Computed values

K2Na2PoTe (space group P4/nmm), periodic 2/2 multilayer / r2SCAN / volume: 36 Å³/atom
RbAgCdSe2 (space group I-4m2) / MACE-MPA-0+D3(BJ) (machine-learned potential) / volume: 27 Å³/atom
CdPbZr6 (space group P4/mmm), periodic 1/1 multilayer / BLYP (remark: doubtful: it includes the strain energy of another functional's geometry) / energy of formation: 0.0 eV/atom
Sc2NAs (space group R-3m) / vdW-DF-cx / density of states within about 0.4 eV of the Fermi level: 0.283 states/eV per atom
Mo2RuPtSi2 (space group Pmc2_1), periodic 1/1 multilayer / LDA / density of states within about 0.4 eV of the Fermi level: 0.744 states/eV per atom
CuIrAl4 (space group Pmmn), periodic 2/2 multilayer / HSE12s / calculated band gap: 0.0 eV
Mn4Fe2AlGa (space group Pmmm), periodic 2/2 multilayer / HSE06 / calculated band gap: 0.0 eV
HfSeTe (space group P-3m1) / LAK (remark: doubtful: it includes the strain energy of another functional's geometry) / energy of formation: -1.1 eV/atom
Ir2Rh4Al3Ga3 (space group Pmmm), 1 + 1 superlattice / HSE12s / calculated band gap: 0.0 eV
Sc6Ru4FeCo (space group P4/mmm), periodic 2/2 multilayer / HSE06 / net moment: 0.2 μB/atom
CuAl2-type Cr2B / r²SCAN+rVV10 / energy of formation: -0.2 eV/atom
LaCdSi (space group I4_1md) / r2SCAN / density of states within about 0.4 eV of the Fermi level: 0.543 states/eV per atom
RbTlF2 (space group Amm2), periodic 3/3 multilayer / HSE06 / calculated band gap: 2.6 eV
TiWCoCu (space group Pm) / BEEF-vdW (remark: doubtful: it includes the strain energy of another functional's geometry) / energy of formation: 0.1 eV/atom
CsCl-type RuSi (space group Pm-3m) / PBEsol / volume: 12 Å³/atom
PtMg3 (space group Pm-3m) / TM (remark: doubtful) / extinction coefficient at 589 nm: 4.032